DFT results

h-BN [P63/mmc], Be on B's site next to a vacancy of B, at the measured lattice, charge -1, spin 1/2, about C1 symmetry, nucleus: Be with 3 N at 1.58 to 1.75 Å, part of the defect, 2.77 Å from the atom with the most spin by PBEsol on HSE06 geometries -> isotropic part of the beryllium-9 hyperfine coupling tensor -0.22 MHz, axial hyperfine constant (A∥ − a_iso)/2 of the ⁹Be nucleus -0.41 MHz, ⁹Be quadrupole coupling constant 1.92 MHz, atomic spin population (Voronoi partitioning) 0.003 electrons